| crystal | symmetry | case | method | result |
|---|---|---|---|---|
| CdSn3Zn2O6 | Cm | - | rVV10 | lattice parameter along the a axis 14.44 Å; length of lattice vector b 5.520 Å; lattice parameter c 5.364 Å |
| UI2O8 | P21/c | P_{O} (site 2 of 4), substitution level 1/32 | PBEsol | lattice parameter along the a axis 4.143 Å; length of lattice vector b 15.99 Å; lattice parameter c 5.821 Å; average nearest-neighbor distance at the doped site 2.477 Å; volume change per atom 1.370 % |
| ZnNaSO4F | C2/c | Cl_{O} (site 2 of 2), substitution level 1/16 | HSE06 | lattice parameter along the a axis 7.220 Å; length of lattice vector b 8.825 Å; lattice parameter c 7.076 Å; average nearest-neighbor distance at the doped site 2.446 Å; volume change per atom 10.61 % |
| KInO2 | R-3m | Zn substituting for In, 1 in 7 | r²SCAN | lattice parameter along the a axis 3.288 Å; lattice parameter c 18.27 Å; mean dopant–neighbour distance over the 6 closest atoms 2.160 Å; volume change per atom -1.543 % |
| HgSn2PbTe4 | Pmmm | - | r²SCAN | lattice parameter along the a axis 4.482 Å; length of lattice vector b 6.370 Å; lattice parameter c 8.937 Å; calculated density 7.521 g/cm³; average nearest-neighbor distance ⟨d_NN⟩ 3.132 Å; mean bond length at the Hg site for 6-fold coordination 3.121 Å |
| Ge3C2 | Imm2 | - | r²SCAN | lattice parameter along the a axis 3.357 Å; length of lattice vector b 17.05 Å; lattice parameter c 4.779 Å |
| NiPd6Mn | P4/mmm | Co_{Ni}, substitution level 1/4 | r²SCAN | lattice parameter along the a axis 3.861 Å; lattice parameter c 7.764 Å; mean dopant–neighbour distance over the 12 closest atoms 2.721 Å; volume change per atom 0.174 % |
| anti-rutile dititanium nitride | - | Hf_{Ti}, 12.5% Hf substitution | r²SCAN | lattice parameter along the a axis 4.991 Å; lattice parameter c 3.054 Å; mean dopant–neighbour distance over the 3 closest atoms 2.174 Å; volume change per atom 3.323 % |
| Li2MgCdBi2 | P-4m2 | - | r²SCAN | lattice parameter along the a axis 4.823 Å; lattice parameter c 6.807 Å |
| In3Zn4Sr2Ge | C222 | Ga_{Zn} (site 2 of 3), substitution level 1/12 | r²SCAN | lattice parameter along the a axis 6.348 Å; length of lattice vector b 6.400 Å; lattice parameter c 11.40 Å; mean dopant–neighbour distance over the 4 closest atoms 2.747 Å; volume change per atom 0.165 % |
| TiSn2Pt2Se10 | P3m1 | - | r²SCAN+rVV10 | lattice parameter along the a axis 3.737 Å; lattice parameter c 29.05 Å |
| Mo3TiC2N2 | P-6m2 | - | r²SCAN | lattice parameter along the a axis 2.902 Å; lattice parameter c 11.29 Å |
| Mn8Ta3Ti | P3m1 | - | PBEsol | lattice parameter along the a axis 4.729 Å; lattice parameter c 7.774 Å |
| Sn2RbCl5 | I4/mcm | - | r²SCAN | lattice parameter along the a axis 8.089 Å; lattice parameter c 14.37 Å |
| InSiTe3 | P-31m | - | r²SCAN+D3(BJ) | lattice parameter along the a axis 7.081 Å; lattice parameter c 7.222 Å |
| Zn7S6Se | R3m | - | r²SCAN | lattice parameter along the a axis 3.836 Å; lattice parameter c 65.98 Å |
| PtNb2Te6 | C2/m | - | r²SCAN+rVV10 | lattice parameter along the a axis 13.75 Å; length of lattice vector b 3.573 Å; lattice parameter c 11.27 Å |
| BaAu2GeSn | P4/nmm | - | r²SCAN | lattice parameter along the a axis 4.671 Å; lattice parameter c 11.16 Å |
| Ni8Sc3Mg | Cm | Co_{Ni} (site 1 of 4), substitution level 1/24 | r²SCAN | lattice parameter along the a axis 8.366 Å; length of lattice vector b 4.831 Å; lattice parameter c 8.346 Å; mean dopant–neighbour distance over the 6 closest atoms 2.401 Å; volume change per atom 0.246 % |
| Al3As2Sb | Pmn21 | - | HSE06 | lattice parameter along the a axis 4.133 Å; length of lattice vector b 12.44 Å; lattice parameter c 5.819 Å; calculated density 3.915 g/cm³; average nearest-neighbor distance ⟨d_NN⟩ 2.491 Å; shortest interatomic contact 2.460 Å |
| ordered In1.5Al2.5N3P | P3m1 | Mg_{Al} (site 2 of 5), substitution level 1/15 | r²SCAN | lattice parameter along the a axis 3.423 Å; lattice parameter c 23.04 Å; average nearest-neighbor distance at the doped site 1.988 Å; volume change per atom -0.030 % |
| GaIn5P4Sb2 | Cm | - | r²SCAN | lattice parameter along the a axis 15.91 Å; length of lattice vector b 4.249 Å; lattice parameter c 10.20 Å |
| Rb2PoBr6 | I4/m | Se_{Br} (3-fold site), substitution level 1/24 | HSE06 | lattice parameter along the a axis 7.780 Å; lattice parameter c 11.56 Å; average nearest-neighbor distance at the doped site 2.696 Å; volume change per atom 0.802 % |
| GeSi2 | Fmmm | - | r²SCAN | lattice parameter along the a axis 3.893 Å; length of lattice vector b 9.467 Å; lattice parameter c 28.81 Å |